r2SCAN shifted to the HSE06 gap run on calcium magnesium fluoride CaMgF4 [No. 36] finished: refractive index at 589 nm (along a) = 1.43, refractive index at 589 nm (along b) = 1.42, refractive index at 589 nm (along c) = 1.43
r2SCAN+U run on NiP2O6 [C2/c] finished: energy above hull = 0.0 meV/atom, density = 3.60 g/cm³
r²SCAN run on intermetallic Yb3Rh3Ga8 [No. 71] finished: reflectance (450 nm) = 48 %, reflectance (550 nm) = 50 %, reflectance (633 nm) = 55 %, reflectance (650 nm) = 55 %
r²SCAN run on potassium cobalt uranium nitride KCoUN3 [No. 11] finished: electron density of states mass = 12 m_e, effective density of conduction states at 300 K = 1e+21 per cm³, distance to the next conduction band of its spin = 0.04 eV, hole mass = 3.3 m_e, hole density of states mass = 4.8 m_e, effective density of valence states at 300 K = 2.7e+20 per cm³
r²SCAN run on strontium gallium tantalum oxide Sr4GaTaO8 [No. 65] finished: mean Bader charge (Sr) = 1.60 e, mean Bader charge (Ga) = 2.00 e, mean Bader charge (Ta) = 2.95 e, mean Bader charge (O) = -1.42 e
r2SCAN+U+rVV10 run on iron molybdenum chloride FeMoCl6 [No. 163] finished: electron density of states mass = 28 m_e, effective density of conduction states at 300 K = 3.7e+21 per cm³, distance to the next conduction band of its spin = 0.00 eV, hole mass = 14 m_e, hole density of states mass = 15 m_e, effective density of valence states at 300 K = 1.4e+21 per cm³
r²SCAN run on intermetallic La3PdPt2Sn3 [No. 189] finished: mean Bader basin volume (La) = 21.6 Å³, mean Bader basin volume (Pd) = 21.5 Å³, mean Bader basin volume (Pt) = 27.7 Å³, mean Bader basin volume (Sn) = 24.7 Å³
r²SCAN run on intermetallic Fe2Rh3 [No. 164] finished: largest spin moment within a sphere = 3.30 μB
r2SCAN+rVV10 run on magnesium selenide MgSe2 [No. 12] finished: hole mass (along [10−1]) = 0.11 m_e, hole mass (at 14° from [101]) = 1.3 m_e, hole mass (along b) = 1.6 m_e
r²SCAN run on Gd2CoAl4Ge2 [I4/mmm] finished: electrons per atom (filled shells, Gd 5d) = 2.4, band centre from the Fermi level (filled shells, Gd 5d) = -2.59 eV, electrons per atom (filled shells, Gd 4f) = 7.0, band centre from the Fermi level (filled shells, Gd 4f) = -5.31 eV, electrons per atom (filled shells, Co 3d) = 8.1, band centre from the Fermi level (filled shells, Co 3d) = -1.95 eV
r²SCAN run on normal spinel Mg2SnO4 finished: volume = 11.2 Å³/atom
r²SCAN run on intermetallic Sc6Cu2Al [No. 71] finished: magnetic moment = 0.05 μB/atom
r²SCAN run on Ti4GaC2P [P-6m2] finished: field gradient Vzz (P) = -3.54 ×10²¹ V/m², field gradient's asymmetry (P) = 0.00
r²SCAN run on yttrium cobalt boride YCo3B2 [No. 191] finished: resistivity times mean free path along worst axis = 42.2 ×10⁻¹⁶ Ω m²
r²SCAN run on HfTi2AgN [P4/mmm] finished: absorption of a small sphere in water (400 to 700 nm) = 15 μm²/μm³, absorption of a small sphere in water (700 to 1350 nm) = 4.5 μm²/μm³
r²SCAN run on intermetallic SrScAu2 [No. 225] finished: wavelength (dip in reflectance) = 460 nm, reflectance (dip in reflectance) = 42 %
r²SCAN run on intermetallic Ba2In7Sn [No. 115] finished: states at Fermi level with spin-orbit coupling = 0.27 per eV per atom
r2SCAN+rVV10 run on cesium cerium actinium selenide Cs4CeAc3Se8 [No. 166] finished: magnetisation = 0.019 T
r²SCAN run on SrPd2SnBi [P4/nmm] finished: nearest neighbours (Pd–Sn) = 2.69 Å, nearest neighbours (Pd–Bi) = 2.74 Å, nearest neighbours (Sr–Bi) = 3.55 Å
r2SCAN+rVV10 run on C10H24GaN3 [No. 2] finished: field gradient Vzz (Ga) = 18.7 ×10²¹ V/m², field gradient's asymmetry (Ga) = 0.30, quadrupole coupling size (Ga) = 77.5 MHz, highest NQR line (Ga) = 39.3 MHz
r²SCAN run on sodium chromium plutonium selenide Na3CrPu2Se6 [No. 12] finished: other spins edge below the valence band top = 1.26 eV, other spins edge above the conduction band bottom = 1.22 eV
r2SCAN+rVV10 run on Ta3TeBr7 [No. 8] finished: nearest neighbours (Ta–Br) = 2.55 Å, nearest neighbours (Ta–Te) = 2.70 Å
r²SCAN run on intermetallic Ca4Ag2In [No. 194] finished: field gradient Vzz (Ag) = 6.79 ×10²¹ V/m², field gradient's asymmetry (Ag) = 0.00, field gradient Vzz (In) = 15.6 ×10²¹ V/m², field gradient's asymmetry (In) = 0.00, quadrupole coupling size (In) = 292 MHz, highest NQR line (In) = 48.7 MHz
r²SCAN run on intermetallic Ba2Pt4ZnGa3 [No. 115] finished: electrons per atom (filled shells, Ba 5p) = 5.9, band centre from the Fermi level (filled shells, Ba 5p) = -13.32 eV, electrons per atom (filled shells, Pt 5d) = 9.2, band centre from the Fermi level (filled shells, Pt 5d) = -3.27 eV, electrons per atom (filled shells, Zn 3d) = 10, band centre from the Fermi level (filled shells, Zn 3d) = -7.31 eV